Calculated properties

Platinum-site iridium (Ir_Pt) in PtPd6Au intermetallic (P4/mmm, #123) (1 in 4) was studied in DFT (r2SCAN), where its a equals 3.949 Å, its cell length c equals 7.812 Å, its average distance from the impurity site to the 12 nearest atoms equals 2.743 Å and its per-atom volume change ΔV/V0 equals -0.260 %.
Se substituting for O (next to 2 Ta) in Sr2TaNb4O9 (P4/mmm) (1 in 18) was studied in BEEF-vdW, where its N(E) within ~0.4 eV of EF equals 0.242 states/eV per atom.
Li2ZrCoCu2Al3 (Amm2, #38) was studied in PET-OMat-S (machine-learned potential), where its volume equals 14.8 Å³/atom.
Rhodium-site nickel (Ni_Rh) in TaMn4Rh intermetallic (F-43m, #216) (1 in 4) was studied in AM05 (remark: doubtful: the average over energy may be far from the value at the Fermi level itself, and can even change the other way), where its N(E) within ~0.4 eV of EF equals 1.339 states/eV per atom.
Within hybrid DFT (HSE06), vanadium-site yttrium (Y_V) in LuVO4 (lutetium vanadate) (C2/c, #15) (1 in 4) is found to have an a of 5.161 Å, a cell length c of 11.00 Å, an average distance from the impurity site to the 4 nearest atoms of 2.165 Å and a per-atom volume change ΔV/V0 of 7.217 %.
Within DFT-PBEsol, silver-site gold (Au_Ag) (site 3 of 4) in CaMgAg6 intermetallic (Pmm2, #25) (1 in 24) is found to have an a of 4.805 Å, a length of lattice vector b of 5.948 Å, a cell length c of 5.109 Å, an average distance from the impurity site to the 12 nearest atoms of 2.945 Å and a per-atom volume change ΔV/V0 of -0.070 %.
Hf substituting for In (site 2 of 5) in In5Al2PAs6 (Imm2) (1 in 10) was studied in hybrid DFT (HSE06) (remark: doubtful: a missing or small moment may come from starting with too little spin, or none), where its calculated maximum gap around the Fermi energy equals 1.044 eV, its cell spin magnetic moment equals 0.000 Bohr magnetons and its largest atomic spin magnetic moment equals 0.000 Bohr magnetons.
Within hybrid DFT (HSE06), ordered Zn0.75Hg0.25S0.75Te0.25 (Amm2, #38) is found to have a hole conductivity effective mass (directional harmonic mean) of 0.312 m_e.
A (010) film of Li2PbO3 (about 14 Å thick, with Zr for the outermost Pb) was studied in hybrid DFT (HSE06), where its calculated band gap Eg equals 1.84 eV.
Within vdW-DF, the sodium hafnium zirconium oxide NaHfZr2O6 (Cm, #8) (remark: doubtful: it includes the strain energy of another functional's geometry) is found to have a ΔEf of -3.24 eV/atom.
Within TPSS, a neutral Al interstitial in wurtzite AlAs (P63mc) (48-atom cell, As-rich) (remark: doubtful: it includes the strain energy of another functional's geometry) is found to have an E_f of 4.32 eV.
Within DFT (LDA), a neutral indium antisite on the silver site (In_Ag) in AgIn2 intermetallic (Fm-3m, #225) (24-atom cell) (remark: doubtful) is found to have a N(E) within ~0.4 eV of EF of 0.388 states/eV per atom.
Within PBEsol+DMFT, VFeCoGa intermetallic (F-43m, #216) is found to have a largest lasting magnetic moment of any d shell in the paramagnetic regime of 0.594 Bohr magnetons and a highest instantaneous on-site magnetic moment of the d electrons of 1.801 Bohr magnetons.
Within HSEsol, the (110) facet of francium selenide Fr2Se (Fm-3m, #225) (14.9 Å film) is found to have a calculated direct band gap of 1.905 eV.
BaRhIrSn2 intermetallic (P4/nmm, #129) was studied in DFT-PBEsol, where its ΔEf equals -0.52 eV/atom.
the cobalt tungsten silicide Co2WSi2 (Fmmm, #69) was studied in hybrid DFT (HSE06), where its bulk modulus K equals 256 GPa.